Relaxed structures from a DFT study of a free-standing 0.61 nm diameter [110] nanowire of Ni (Fm-3m); 7 atoms per repeat

They can include metastable forms, forms that only their symmetry keeps from distorting, and reference structures, such as a clean host or a free molecule. Many lattices were held, and may come from another functional.

A wire (7 Ni atoms, net moment 5.3 μB), relaxed in PBEsol:
7
Lattice="2.4478 0 0 0 15.9 0 0 -7.95 13.7698" pbc="T F F"
Ni 1.224 3.292 4.944
Ni 0 5.33 4.969
Ni 1.224 1.917 6.889
Ni 0 3.975 6.885
Ni 1.224 6.033 6.881
Ni 0 2.62 8.801
Ni 1.224 4.658 8.826
